With scalar-relativistic r2SCAN, we obtain for the Mg–Ge pair (neutral atoms, isolated) (lowest of the calculated electronic states) a highest occupied one-electron energy level at an internuclear separation of 0.5 Å of -6.13 eV, a highest occupied one-electron energy level at an internuclear separation of 0.6 Å of -6.19 eV, a highest occupied one-electron energy level at an internuclear separation of 0.7 Å of -6.29 eV, a highest occupied one-electron energy level at an internuclear separation of 0.8 Å of -5.67 eV, a highest occupied one-electron energy level at an internuclear separation of 0.9 Å of -5.59 eV and a highest occupied one-electron energy level at an internuclear separation of 1 Å of -5.36 eV.
Calculations on one H2 molecule in amorphous Al2SiO5 (at one cell's bottleneck, in a ring of 5 Al, 1 Si and 6 O atoms, centred 1.75 Å from the nearest atom of the undisturbed glass, closest contact H to O 1.90 Å) with rev-vdW-DF2 on r2SCAN+rVV10 geometries (remark: not checked against measurements; a learned potential made the glass) yield an Ea for permeation (highest transition state on the easiest route through the glass vs. the free gas) of 1.26 eV.